DFT results

HSE06 hybrid DFT run on ZrO2 glass, bromine substituting for oxygen, average over sites (remark: this method failed its lab check; a learned potential made the glass) finished: (0/+1) donor level above the valence band = 4.54 eV, (0/+1) donor level below the conduction band = 0.67 eV, (-1/0) acceptor level above the valence band = 4.49 eV, (-1/0) acceptor level below the conduction band = 0.72 eV
HSE06 hybrid DFT run on amorphous Ga2O3, interstitial Cu, mean over sites (remark: this method failed its lab check; a learned potential made the glass; the carrier often lies away from the defect) finished: (+2/+3) triple donor level above the valence band = 0.23 eV, (+2/+3) triple donor level below the conduction band = 3.52 eV